DFT results

the reaction Ti(N(CH3)2)2(Cp)* → Ti(N(CH3)2)2* + (Cp)* on Si-terminated C49-TiSi2(021) (axes a < c < b) by rev-vdW-DF2 (remark: this method missed its lab check; only an estimate, as no saddle converged) → energy barrier for the surface reaction from the adsorbed initial state 1.32 eV
the reaction CH3O* → HCHO* + H* on Al/Ni-terminated NiAl(110) by r2SCAN+rVV10//rev-vdW-DF2 (remark: the same calculation in rev-vdW-DF2 missed its lab check) → energy barrier for the surface reaction from the adsorbed initial state 1.21 eV
surface reaction AlCl3* → AlCl2* + Cl* on the Al-terminated γ-TiAl(110) surface by RPBE//rev-vdW-DF2 → energy barrier for the surface reaction from the adsorbed initial state 0.25 eV, apparent activation barrier, referenced to the gas-phase reactant -0.97 eV
conversion of cyclo[CH2CH2CH2CH2CH2CH2CHCH]* to cyclo[CH2CH2CH2CHCH2CH2CHCH]* + H* over IrSi(011) (Si-terminated, axes chosen so that b < a < c) by rev-vdW-DF2 (remark: this method missed its lab check) → energy barrier for the surface reaction from the adsorbed initial state 1.85 eV, apparent activation barrier, referenced to the gas-phase reactant 0.43 eV
dissociation of adsorbed SiCl3CH3 into SiCl2CH3* and Cl* on Si-terminated NiSi2(111) by optB88-vdW//rev-vdW-DF2 (remark: the same calculation in rev-vdW-DF2 missed its lab check) → energy barrier for the surface reaction from the adsorbed initial state 0.65 eV, apparent activation barrier, referenced to the gas-phase reactant 0.12 eV
breakdown of CH2OH already adsorbed on Al/Co-terminated CoAl(110) into CH2* and OH* by rev-vdW-DF2 (remark: this method missed its lab check) → energy barrier for the surface reaction from the adsorbed initial state 0.12 eV
reaction Mo((CH3)3CN)* → Mo(CH3C(CH2)(CH3)N)* + H* on Mo(110) by r2SCAN+rVV10//rev-vdW-DF2 (remark: the same calculation in rev-vdW-DF2 missed its lab check; a bond is so stretched that an adsorbate may be little more than its pieces; a ligand is bound by another atom than usual; the barrier may be too low, as DFT didn't follow the whole path) → energy barrier for the surface reaction from the adsorbed initial state 0.82 eV
CH4* → CH3* + H* on Ir(111) already carrying 5.8 × 10¹⁴ I adatoms/cm², surface cell area 1.03 nm² by r2SCAN+rVV10//rev-vdW-DF2 (remark: the same calculation in rev-vdW-DF2 missed its lab check on clean surfaces' barriers) → energy barrier for the surface reaction from the adsorbed initial state 0.80 eV, reverse Ea relative to isolated adsorbed products 0.87 eV, apparent activation barrier, referenced to the gas-phase reactant 0.51 eV, TS energy shift, covered minus clean surface, gas-referenced 0.20 eV